Computed values

Calculations on orthorhombic Ca4IrGa3 [Pmm2, no. 25] with r2SCAN yield a density of states at the Fermi energy including spin-orbit interaction of 0.55 per eV per atom.
Calculations on monoclinic YbP5O14 [C2/c, no. 15] with r2SCAN yield an absolute value of the spin moment μS at the Yb site (SOC included) of 0.89 μ_B and a total spin moment M_spin with spin–orbit coupling (SOC) of 0.92 μB per formula unit.